formula  case  theory  remark  Bader charge of the reacting Si atom at the transition state [e]  Bader charge of the reacting O atom at the transition state [e]  Bader charge of the reacting N atom at the transition state [e]  Bader charge of the reacting H atom at the transition state [e]
methylated a-SiO2 slab modeling SiOCH, bearing 2.8 Si-CH3 groups and 1.4 OH groups per nm²  reaction OH* + BuNH2 → C4H10N* + H2O (BuNH2 = butylamine), simulation cell cross-section 1.45 nm²  r2SCAN+rVV10  one patch of a glass that a learned potential made; the slab may have a lower form  3.32  -1.29  -1.45  0.57